Task: estimate the TASK result for gallium on the hafnium site near the interface of a-HfO$_2$ on a-InGaZn$_4$O$_7$ (1.2 Å from interface 2 in a-HfO$_2$, coordinated by 6 O) (remark: one site in one model; shallow levels aren't counted).
Answer: stable charge state at the a-InGaZn$_4$O$_7$ VBM 1 e and charge state of lowest formation energy at the conduction band minimum of amorphous InGaZn$_4$O$_7$ -1 e